{"formula": "NiAl (nickel monoaluminide)", "sg": "Pm-3m", "case": "freestanding 0.91-nm-diameter nanowire oriented along the [100] direction, modeled as a periodic Al8Ni8 cell of 16 atoms", "xc": "PBEsol on rescaled r2SCAN geometries", "remark": "functionals differ widely on its moments", "DOS at EF [states/(eV atom)]": 0.877}
{"formula": "Ir (iridium)", "sg": "Fm-3m", "case": "self-supporting film (orientation (111), thickness 1.11 nm), 5 layers of atoms, upper face decorated with ordered oxygen adatoms at an areal density of 7.8 nm⁻²", "xc": "PBEsol + non-self-consistent spin-orbit coupling on rescaled r2SCAN geometries", "N(EF) per atom of the conductor [states/(eV atom)]": 1.09}
{"formula": "Ru (elemental ruthenium)", "sg": "P6_3/mmc", "case": "freestanding 0.62-nm-diameter nanowire oriented along the [2-1-10] direction, 6-atom repeat unit", "xc": "PBEsol on rescaled r2SCAN geometries", "remark": "functionals differ widely on its moments", "DOS at EF [states/(eV atom)]": 1.78}
{"formula": "RhSi (rhodium monosilicide)", "sg": "Pnma", "case": "chemical (antisite) disorder, LRO parameter 0.76, ordered = 1, random = 0", "xc": "PBEsol", "remark": "the lattice partly rebuilt itself on relaxing; a cell changed shape, which a film might not allow", "DOS at EF [states/(eV atom)]": 0.38, "ΔE per atom with respect to the ideal crystal [eV atom⁻¹]": 0.224}
{"formula": "TiSi2 (titanium disilicide)", "sg": "Fddd", "case": "self-supporting film (orientation (001), thickness 1.07 nm), slab of 5 atomic planes plus an ordered array of 5.1 hydrogen adatoms per nm² on the upper face, indexed with a shortest and c longest", "xc": "RPBE on rescaled r2SCAN geometries", "N(EF) per atom of the conductor [states/(eV atom)]": 0.495}
{"formula": "RuAl", "sg": "Pm-3m", "case": "randomly placed Cu atoms on Ru sites, 11.8 per 100 lattice sites, or 24% of the Ru sites", "xc": "PBEsol", "DOS at EF [states/(eV atom)]": 0.40}
{"formula": "TaN (tantalum(III) nitride)", "sg": "Fm-3m", "case": "randomly distributed Cl_N substitutional defects, defect-to-lattice-site ratio 2.9:100, corresponding to 6% of the nitrogen positions", "xc": "r2SCAN on PBEsol geometries", "remark": "the perfect host distorts too", "DOS at EF [states/(eV atom)]": 0.31}
{"formula": "CuAl2 (copper dialuminide)", "sg": "I4/mcm", "case": "freestanding 0.95-nm-diameter nanowire oriented along the [110] direction, modeled as a periodic Al28Cu14 cell of 42 atoms", "xc": "RPBE on rescaled r2SCAN geometries", "DOS at EF [states/(eV atom)]": 0.308}
{"formula": "IrAl", "sg": "Pm-3m", "case": "N atoms randomly occupying interstitial sites, 2.8 defects/100 lattice sites, MLIP-chosen starting site", "xc": "PBEsol", "remark": "the interstitials may not be on their most stable site; many interstitials left their starting site", "DOS at EF [states/(eV atom)]": 0.19}
{"formula": "Mo (molybdenum)", "sg": "Im-3m", "case": "self-supporting film (orientation (100), thickness 0.95 nm), 6 ML thick", "xc": "r2SCAN", "DOS at EF [states/(eV atom)]": 0.771}
{"formula": "Co (cobalt metal)", "sg": "P6_3/mmc", "case": "self-supporting film (orientation (10-10), thickness 1.06 nm), 10 atomic layers, Co termination top and bottom, bulk-truncated d12 = 0.71 Å", "xc": "PBEsol", "DOS at EF [states/(eV atom)]": 0.827}
{"formula": "CoSi2 (cobalt disilicide)", "sg": "Fm-3m", "case": "self-supporting film (orientation (111), thickness 1.84 nm), slab of 18 atomic layers cleaved to leave Si 0.77 Å above the underlying Co plane on each face, upper face carrying an ordered array of 8.2 F adatoms per nm²", "xc": "r2SCAN", "remark": "partly reconstructed from the ideal cut", "N(EF) per atom of the conductor [states/(eV atom)]": 0.389}
{"formula": "HfSi (hafnium monosilicide)", "sg": "Pnma", "case": "randomly distributed Hf_Si substitutional defects, defect-to-lattice-site ratio 6.2:100, corresponding to 12% of the silicon positions", "xc": "LDA on PBEsol geometries", "DOS at EF [states/(eV atom)]": 0.49}
{"formula": "Nb (columbium)", "sg": "Im-3m", "case": "self-supporting film (orientation (100), thickness 1.16 nm), 7 ML thick", "xc": "PBEsol + non-self-consistent spin-orbit coupling on rescaled r2SCAN geometries", "DOS at EF [states/(eV atom)]": 1.09}
{"formula": "Os", "sg": "P63/mmc", "case": "free-standing 0.41 nm thick (11-20) film, 3 atomic layers", "xc": "RPBE on rescaled r2SCAN geometries", "remark": "functionals differ widely on its moments", "DOS at EF [states/(eV atom)]": 1.41}
{"formula": "TiAl (titanium monoaluminide)", "sg": "P4/mmm", "case": "Al lattice sites left vacant at random, defect-to-lattice-site ratio 2.9:100, corresponding to 6% of the aluminum positions", "xc": "LDA on PBEsol geometries", "DOS at EF [states/(eV atom)]": 0.95}
{"formula": "WSi2", "sg": "I4/mmm", "case": "randomly placed W atoms on Si sites, 12.2 per 100 lattice sites, or 18% of the Si sites", "xc": "PBEsol", "remark": "a cell changed shape, which a film might not allow", "DOS at EF [states/(eV atom)]": 0.34}
{"formula": "NiSi (nickel monosilicide)", "sg": "Pnma", "case": "self-supporting film (orientation (001), thickness 0.84 nm), slab of 12 atomic layers cleaved to leave Si 0.59 Å above the underlying Ni plane on each face, upper face carrying an ordered array of 5.9 N adatoms per nm²", "xc": "PBEsol on rescaled r2SCAN geometries", "N(EF) per atom of the conductor [states/(eV atom)]": 0.475}
{"formula": "NiSi2 (nickel disilicide)", "sg": "Fm-3m", "case": "self-supporting film (orientation (111), thickness 0.62 nm), slab of 6 atomic layers cleaved to leave Si 0.78 Å above the underlying Ni plane on each face, upper face carrying an ordered array of 8 N adatoms per nm²", "xc": "r2SCAN", "remark": "the adsorbed layer is unstable against desorbing as molecules", "N(EF) per atom of the conductor [states/(eV atom)]": 0.245}
{"formula": "Mo3Si", "sg": "Pm-3n", "case": "free-standing 0.55 nm diameter [100] nanowire, 8 atoms per repeat, as Mo6Si2", "xc": "RPBE on rescaled r2SCAN geometries", "DOS at EF [states/(eV atom)]": 0.586}
{"formula": "non-crystalline W80P20", "case": "melt-quench model", "xc": "r2SCAN on PBEsol geometries", "remark": "a learned potential made the glass", "DOS at EF [states/(eV atom)]": 0.60}
{"formula": "Re2Al", "sg": "I4/mmm", "case": "randomly placed Re vacancies, 6.2 per 100 lattice sites, or 9% of the Re sites", "xc": "PBEsol", "DOS at EF [states/(eV atom)]": 0.51}
{"formula": "WC (tungsten monocarbide)", "sg": "P-6m2", "case": "W lattice sites left vacant at random, defect-to-lattice-site ratio 5.9:100, corresponding to 12% of the tungsten positions", "xc": "r2SCAN on PBEsol geometries", "remark": "some light atoms bonded to each other", "DOS at EF [states/(eV atom)]": 0.27}
{"formula": "non-crystalline Mo80N20", "case": "melt-quench model", "xc": "LDA on PBEsol geometries", "remark": "a learned potential made the glass", "DOS at EF [states/(eV atom)]": 0.71}
{"formula": "Cu (copper)", "sg": "Fm-3m", "case": "self-supporting film (orientation (110), thickness 2.28 nm), 18 ML thick", "xc": "PBEsol on rescaled r2SCAN geometries", "DOS at EF [states/(eV atom)]": 0.298}
{"formula": "Rh (elemental rhodium)", "sg": "Fm-3m", "case": "self-supporting film (orientation (111), thickness 1.32 nm), 6 ML thick", "xc": "RPBE on rescaled r2SCAN geometries", "remark": "functionals differ widely on its moments", "DOS at EF [states/(eV atom)]": 1.64}
{"formula": "non-crystalline Ta48Al12C40", "case": "melt-quench model", "xc": "PBEsol", "remark": "some light atoms bonded to each other; one sample is partly crystalline; a learned potential made the glass", "DOS at EF [states/(eV atom)]": 0.35}
{"formula": "ZrN", "sg": "Fm-3m", "case": "free-standing 1.19 nm thick (111) film, 9 atomic layers, both faces Zr-terminated", "xc": "RPBE on rescaled r2SCAN geometries", "DOS at EF [states/(eV atom)]": 0.488}
{"formula": "CoSi (cobalt monosilicide)", "sg": "P2_13", "case": "randomly distributed Ge_Si substitutional defects, defect-to-lattice-site ratio 12.0:100, corresponding to 24% of the silicon positions", "xc": "PBEsol", "DOS at EF [states/(eV atom)]": 0.19}
{"formula": "MoSi2 (moly disilicide)", "sg": "I4/mmm", "case": "freestanding 1.06-nm-diameter nanowire oriented along the [100] direction, modeled as a periodic Mo7Si14 cell of 21 atoms", "xc": "PBEsol on rescaled r2SCAN geometries", "remark": "functionals differ widely on its moments; its moments gain little, and may vanish with more k-points", "DOS at EF [states/(eV atom)]": 0.486}
{"formula": "W (wolfram)", "sg": "Im-3m", "case": "B atoms randomly occupying interstitial sites, defect-to-lattice-site ratio 3.0:100", "xc": "LDA on PBEsol geometries", "DOS at EF [states/(eV atom)]": 0.50}
{"formula": "Al3Sc", "sg": "Pm-3m", "case": "free-standing 1.02 nm thick (100) film, 5 atomic layers, both faces Al-terminated", "xc": "RPBE on rescaled r2SCAN geometries", "DOS at EF [states/(eV atom)]": 0.350}